DFT results

Task: estimate the r²SCAN-L result for Zr_Y (8-fold site) in Y5Si3 in #193 (1 in 20).
Answer: DOS within ~0.4 eV of EF 0.646 states/eV per atom

Task: estimate the PBEsol result for a neutral Sn vacancy in Sc4Sn3 in I-43d (28-atom cell).
Answer: DOS within ~0.4 eV of EF 0.889 states/eV per atom